{"formula": "monoclinic mercury gallium lead bromide (HgGa2PbBr4)", "sg": "C2/m", "xc": "r2SCAN", "average Ga-site bond length (8 nearest neighbors) [Å]": 3.252}
{"formula": "monoclinic GaNaSSe2", "sg": "Cm", "xc": "r2SCAN", "average Ga-site bond length (8 nearest neighbors) [Å]": 3.022}